DFT results

- Pt$_{3}$Pd$_{4}$NiSi$_{8}$ (space group Pm), pressurized to 12 GPa: LDA density of states within about 0.4 eV of the Fermi energy 0.244 states/eV per atom
- 1T-HfS2 (space group P-3m1): rev-vdW-DF2 lowest optical phonon frequency at Γ (imaginary shown as negative) 153.7 cm-1